Calculated properties

BaSr2SnO (space group P4/mmm)
functional: r2SCAN
formation energy: -1.66 eV/atom

Pd2B (space group I4/mcm)
functional: PBEsol
formation energy: -0.15 eV/atom

SrLiBiTe3 (space group P21/m)
functional: HSE06
formation energy: -1.00 eV/atom

monoclinic Pt2SnGeO2 (space group Pc), superlattice with 1/1 periodicity
functional: LAK
remark: doubtful: it includes the strain energy of another functional's geometry
formation energy: -0.90 eV/atom